amorphous InGaZnO4 (cooled at 270 K/ps), Ga atom (bonded to 5 O at 1.83 to 2.03 Å), defect-free, quenched sample 1
functional: LAK on r2SCAN geometries
remark: such values missed their lab check; a learned potential made the glass
quadrupole coupling C_Q of ⁷¹Ga: -9.5 MHz